Calculations on tetragonal Ta₂VIr (P4₂/mmc, No. 131) with DFT (r2SCAN) yield a N(EF) of 0.45 per eV per atom. With DFT (r2SCAN), we obtain for orthorhombic HfZrCo (Fmmm, No. 69) a N(EF) of 0.74 per eV per atom. With DFT (r2SCAN), we obtain for hexagonal KMo₃Se₃ (P6₃/m, No. 176) a N(EF) of 0.010 per eV per atom. Calculations on tetragonal MnPd₁₄Sb (P4/mmm, No. 123) with DFT (r2SCAN) yield a N(EF) of 1.01 per eV per atom. Calculations on tetragonal Sr₂Pd₃AgAs₄ (P4̄m2, No. 115) with DFT (r2SCAN) yield a N(EF) of 0.30 per eV per atom. With DFT (r2SCAN), we obtain for monoclinic Mg₂Ag₃Au₂ (C2/m, No. 12) a N(EF) of 0.25 per eV per atom. Calculations on CaLa2MgNi (P4/mmm) with DFT (r2SCAN) yield a N(EF) of 1.06 per eV per atom. With DFT (r2SCAN), we obtain for cubic Mg₂Rh₆N (Fm3̄m, No. 225) a N(EF) of 0.66 per eV per atom.